DFT results

Formula & Space group & Functional & Result \\
\hline
NiKO2 & I-42d, #122 & harmonic phonons (r²SCAN+U, with PBEsol+U's Born charges) & lowest optical phonon at Γ (negative if imaginary) by r2SCAN+U 101 cm⁻¹; highest phonon at Γ without the LO shift by r2SCAN+U 706 cm⁻¹; lowest phonon among the waves that double the cell (negative if imaginary) by r2SCAN+U -46 cm⁻¹; most imaginary phonon (negative, or 0 if there is none) by r2SCAN+U -46 cm⁻¹; top of the phonon spectrum by r2SCAN+U 711 cm⁻¹ \\
V3AlO6F2 & Pmma, #51 & harmonic phonons (r²SCAN+U, with PBEsol+U's Born charges) & lowest optical phonon at Γ (negative if imaginary) by r2SCAN+U 73 cm⁻¹; highest phonon at Γ without the LO shift by r2SCAN+U 883 cm⁻¹; lowest phonon among the waves that double the cell (negative if imaginary) by r2SCAN+U 42 cm⁻¹; most imaginary phonon (negative, or 0 if there is none) by r2SCAN+U 0 cm⁻¹; top of the phonon spectrum by r2SCAN+U 932 cm⁻¹; mean phonon frequency by r2SCAN+U 406 cm⁻¹ \\